Formula & Symmetry & Functional & Result \\
\hline
MoMnPd4 & P4/mmm & DFT-r2SCAN & maximum ρλ over the transport axes 31.8 ×10⁻¹⁶ Ω m² \\
Pt$_{8}$Sr$_{2}$P & Amm2 & DFT-r2SCAN & maximum ρλ over the transport axes 36.6 ×10⁻¹⁶ Ω m² \\
In$_{5}$FeCa & P4/mmm & DFT-r2SCAN & maximum ρλ over the transport axes 26.5 ×10⁻¹⁶ Ω m² \\
Al$_{5}$AuPtLa & Imm2 & DFT-r2SCAN & maximum ρλ over the transport axes 21.4 ×10⁻¹⁶ Ω m² \\
LaPdP & I41md & DFT-r2SCAN & maximum ρλ over the transport axes 116 ×10⁻¹⁶ Ω m² \\
Ta$_{3}$SnSe$_{6}$ & P6$_{3}$/mcm & DFT-r2SCAN & maximum ρλ over the transport axes 335 ×10⁻¹⁶ Ω m² \\
NpEuP$_{2}$ & R$\bar{3}$m & DFT-r2SCAN & maximum ρλ over the transport axes 48.7 ×10⁻¹⁶ Ω m²; spin polarisation of the current 100 % \\
Ba$_{6}$P$_{2}$NS & P2$_{1}$/c & r²SCAN+rVV10 & maximum ρλ over the transport axes 171 ×10⁻¹⁶ Ω m²; spin polarisation of the current 73 % \\
Ca$_{2}$Sr$_{6}$Ba & C2/m & DFT-r2SCAN & maximum ρλ over the transport axes 56.5 ×10⁻¹⁶ Ω m²; spin polarisation of the current 18 % \\
SnLa$_{12}$Si$_{5}$ & Immm & DFT-r2SCAN & maximum ρλ over the transport axes 72.0 ×10⁻¹⁶ Ω m² \\
AlCu$_{2}$YGe & I4mm & DFT-r2SCAN & maximum ρλ over the transport axes 15.0 ×10⁻¹⁶ Ω m² \\
AgBa$_{2}$O & P2$_{1}$/c & r²SCAN+rVV10 & maximum ρλ over the transport axes 186 ×10⁻¹⁶ Ω m² \\